Re₄CN (P-6m2) by DFT (r2SCAN) => magnetization M 0.00 μB per atom
ScSbSe3 (Fdd2) by r2SCAN+rVV10 => mass per unit volume 4.90 g/cc, formation energy with respect to competing phases 20 meV atom⁻¹, E_coh 4.14 eV atom⁻¹
Cu₂ZnGeSe₂S₂ (Pmn2₁) by DFT (r2SCAN) => compression modulus 74 GPa
MgScInSe4 (Imma) by r2SCAN+rVV10 => mass per unit volume 4.70 g/cc, formation energy with respect to competing phases 23 meV atom⁻¹, E_coh 4.14 eV atom⁻¹
Bi₈Cu₇RuO₈Se₈ (P-4m2) by DFT (r2SCAN) => mass per unit volume 8.82 g/cc, formation energy with respect to competing phases 77 meV atom⁻¹, E_coh 3.61 eV atom⁻¹
Ba₂RhGa (R3m) by r2SCAN+rVV10 => heat of formation -0.46 eV atom⁻¹
LiBaMgGaSiN₄ (I-4) by r2SCAN+U ΔSCF, scaled to measurement => estimated lowest 4f→5d absorption energy of Ce³⁺ 1.98 eV
Zn₃Al₂Ge₃P₈ (I-43m) by hybrid DFT (HSE06) => calculated lowest direct bandgap 1.53 eV
BaTiO3 (P63/mmc), (10-10) surface by DFT (r2SCAN) => ionisation energy 4.32 eV
LiCu₄Cd₁₀Ga₅S₂₀ (I-4) by DFT (r2SCAN) => magnetization M 0.00 μB per atom
cobalt monoboride (CoB) (Pnma) by DFT (r2SCAN) => mass per unit volume 7.67 g/cc, E_coh 5.75 eV atom⁻¹, density of states at the Fermi energy 0.114 per eV per atom [lab value: density 7.25 g/cm³ (orthorhombic)]
Ba₃TiO₅ (P4/mmm) by DFT (r2SCAN) => heat of formation -3.15 eV atom⁻¹
ordered Ta₀.₅Nb₀.₅Pt₂ (C2/m) by DFT (r2SCAN) => atomic volume 15.8 Å³ per atom
Re2BC (P-6m2) by DFT (r2SCAN) => compression modulus 404 GPa
LiAuAl₂ (Fm-3m), (110) facet by DFT (r2SCAN) => surface energy 0.50 J m-2
CASN (CaAlSiN₃) (Cc) by hybrid DFT (HSE06) => HSE06 bulk modulus 183 GPa, elastic shear modulus μ at the HSE06 level 102 GPa, elastic modulus E at the HSE06 level 258 GPa
Mg₂IrZn (Fm-3m) by r2SCAN+rVV10 => atomic volume 15.4 Å³ per atom
Sb3AsO6 (P-1), (010) surface, against: water by r2SCAN+rVV10 => ionisation potential from a semi-local functional 5.91 eV, χ (semilocal DFT) 3.33 eV
CsIn₂GaTh₃Te₃ (Immm) by r2SCAN+rVV10 => compression modulus 35 GPa
anti-Ruddlesden–Popper Ca₄As₂O (I4/mmm), (110) facet by r2SCAN+rVV10 => surface energy 0.93 J m-2
RbInW₂O₈ (C2/c) by DFT (r2SCAN) => magnetization M 0.00 μB per atom
NbIr₃Zn₂ (P-3m1) by DFT (r2SCAN) => heat of formation -0.42 eV atom⁻¹
Sc₃Ge₆SbTe₁₂ (P-1) by DFT (r2SCAN) => heat of formation -0.48 eV atom⁻¹
Zr₄W₃Re₅ (R-3m), (01-15) facet by DFT (r2SCAN) => surface energy 3.04 J m-2